Simulation summary

Σ83 (119)[1-10] symmetric tilt grain boundary in fcc Al / r2SCAN meta-GGA / min. Al-Al interatomic distance, d_min 2.62 Å